{"formula": "OH-terminated amorphous SiO2 (4.1 OH nm⁻²)", "case": "reaction [C6H5O3P]H* + HfCl4 → [C6H5O3P]HfCl3* + HCl at a full inhibitor layer of phenylphosphonic acid (bound by PhPO3H2 + OH* → PC6H6O3* + H2O; 3.4 per nm²), less one molecule per cell,, supercell area 1.45 nm², p_gas = 10 Pa", "xc": "transition-state theory on rev-vdW-DF2//r2SCAN+rVV10", "remark": "not checked against measurements; from a constrained structure, not a true saddle; one patch of a glass that a learned potential made; the constraint may raise the top; the products lie above the transition state; the slab has a lower form; with estimated vibrations", "Arrhenius activation energy of the reaction from the adsorbed state (250 °C) [eV]": 0.40, "log10 of the rate constant of the reaction from the adsorbed state in s⁻¹ (250 °C)": 9.3, "log10 of the reaction probability per collision (250 °C)": 0.0}
{"formula": "amorphous HfO2 with 6.7 OH per nm²", "case": "reaction [C6H6N]* + HfCpCl3 → Cl* + [C6H6N]Hf(C5H5)Cl2 (HfCpCl3 = trichloro(cyclopentadienyl)hafnium) at a full inhibitor layer of aniline (bound by aniline + OH* → C6H6N* + H2O; 4.2 per nm²), less one molecule per cell,, 1.19 nm² cell", "xc": "rev-vdW-DF2//r2SCAN+rVV10", "remark": "not checked against measurements; one patch of a glass that a learned potential made", "reaction energy (from the separated reactants to the separated products) [eV]": 0.25}